| compound | system | functional | remark | thermodynamically stable charge state over the entire 4H-SiC band gap [e] |
|---|---|---|---|---|
| regular O atom (as a self-trapping site) near the interface of SiO2 on the polar faces of 4H-SiC (model 3) | 1.0 Å into a-SiO$_2$ from interface 1 (a-SiO$_2$ on Si-face (0001) 4H-SiC), 2 Si neighbors | TASK | one site in one model; shallow levels aren't counted | 0.00 |